First-principles data

compound  case  method  remark  log10 of the site-normalized net reaction rate in s⁻¹ at 150 °C, with competing channels neglected  log10 of the site-normalized net reaction rate in s⁻¹ at 250 °C, with competing channels neglected  log10 of the site-normalized net reaction rate in s⁻¹ at 350 °C, with competing channels neglected  log10 of the site-normalized net reaction rate in s⁻¹ at 450 °C, with competing channels neglected
OH- and NH-terminated β-Si3N4(0001) (6.0 OH/nm², 6.0 NH/nm²)  reaction O-H* + HfCp(OMe)3 → O-Hf(OMe)3* + CpH (HfCp(OMe)3 = (cyclopentadienyl)trimethoxohafnium), lateral cell area 1.50 nm², under 10 Pa of gas  transition-state theory on ωB97M-V//r2SCAN+rVV10  r2SCAN+rVV10 missed its lab check on sticking probabilities; a higher saddle may lie on the way; the slab has a lower form; with estimated vibrations  -3.8  -4.0  -4.2  -4.2
amorphous SiO2 surface with an OH density of 4.1 nm⁻²  reaction OH* + APTES → C9H22NO3Si* + H2O (APTES = (3-aminopropyl)triethoxysilane), lateral cell area 1.45 nm², under 10 Pa of gas  transition-state theory on optB88-vdW//r2SCAN+rVV10  r2SCAN+rVV10 missed its lab check on sticking probabilities; a lower path may exist; one patch of a glass that a learned potential made; the slab has a lower form; with estimated vibrations  -6.2  -2.6  -1.9  -2.3